At the B3LYP-D3(BJ) saddle energies with OrbMol vibrations in Eyring rates level, HF in the presence of trifluoroacetic acid (TFA) at 230 °C and 20000 Pa (remark: the pressure is the additive's, beside 1,000 Pa of HF) shows a helper's share of the nitride's rate of 0.99, a log10 of the nitride's etch rate in nm/min of -0.82 and a log10 of the selectivity for nitride of 5.30.